DFT results

With PBEsol, we obtain for tetragonal Sn₄NiCo (space group P4/mmm) a lattice constant a of 4.348 Å and a lattice constant c of 6.133 Å.

With PBEsol, we obtain for Hg-site Al in rhombohedral HgCdSSe (space group R3m) ((0001) biaxial strain ε_∥ = -3% (ordered-cell indexing), 1 of 7 sublattice sites) a lattice constant a of 4.110 Å, a lattice constant c of 21.18 Å, a mean distance from the doped site to its 4 nearest neighbours of 2.314 Å and a change in volume per atom of -0.601 %.

With PBE, we obtain for Mg-site Li in orthorhombic MgCaF₄ (space group Cmmm) (1 in every 4 substituted) a lattice constant a of 6.857 Å, a lattice constant b of 7.175 Å, a lattice constant c of 3.448 Å, a mean distance from the doped site to its 6 nearest neighbours of 2.340 Å and a change in volume per atom of 2.426 %.

Calculations on orthorhombic CoMn₂O₃ (space group Immm) with PBEsol yield a lattice constant a of 3.035 Å, a lattice constant b of 4.299 Å, a lattice constant c of 8.939 Å, a density of 6.175 g/cm³, a mean distance to the nearest neighbour of 2.121 Å and a shortest distance between two atoms of 2.110 Å.

Calculations on Pd-site Li (4-fold site) in tetragonal Pd₂LaSb₂ (space group P4/nmm) (Li doping level: 12.5%) with r²SCAN yield a lattice constant a of 4.670 Å, a lattice constant c of 10.56 Å, a mean distance from the doped site to its 4 nearest neighbours of 2.709 Å and a change in volume per atom of 0.244 %.

Calculations on N substituting for O in stishovite (SiO2) (space group P42/mnm) (1 in 16) with PBEsol yield a lattice constant a of 4.204 Å, a lattice constant c of 2.693 Å, a mean distance from the doped site to its 3 nearest neighbours of 1.804 Å and a change in volume per atom of 0.863 %.

With PBE+D3(BJ), we obtain for HfVS4 (space group P2/m) a lattice constant a of 5.583 Å, a lattice constant b of 3.416 Å, a lattice constant c of 5.934 Å, a density of 5.248 g/cm³, a mean distance to the nearest neighbour of 2.416 Å and a β of the conventional cell of 90.13 °.

With r2SCAN+D3(BJ), we obtain for Th-site Y in orthorhombic ThBaBr₆ (space group Pmma) (1 in every 4 substituted) a lattice constant a of 9.497 Å, a lattice constant b of 4.464 Å, a lattice constant c of 11.75 Å, a mean distance from the doped site to its 9 nearest neighbours of 3.081 Å and a change in volume per atom of -0.490 %.

Calculations on monoclinic Ta₂YLaO₈ (space group P2) with PBEsol yield a lattice constant a of 5.198 Å, a lattice constant b of 5.553 Å and a lattice constant c of 5.378 Å.

Calculations on Ga at a substitutional site (site 2 of 4) in monoclinic Si (space group C2/m) (Ga doping level: 12.5%) with r²SCAN yield a lattice constant a of 14.23 Å, a lattice constant b of 3.721 Å, a lattice constant c of 6.498 Å, a mean distance from the doped site to its 4 nearest neighbours of 2.498 Å and a change in volume per atom of 2.135 %.

With PBEsol, we obtain for tetragonal AgCsCl₂ (space group P4/nmm) a lattice constant a of 4.966 Å, a lattice constant c of 9.733 Å, a density of 4.312 g/cm³, a mean distance to the nearest neighbour of 2.757 Å and a mean distance from Ag to its 5 nearest neighbours of 2.631 Å.

With PBEsol, we obtain for orthorhombic TiHfGe₂Si₂ (space group F222) a lattice constant a of 4.989 Å, a lattice constant b of 8.522 Å, a lattice constant c of 8.847 Å, a density of 7.555 g/cm³, a mean distance to the nearest neighbour of 2.627 Å and a shortest distance between two atoms of 2.617 Å.